Computed values

1. BaZnGe3 (I4mm): MS-PBEl formation energy from the elements -0.34 eV/atom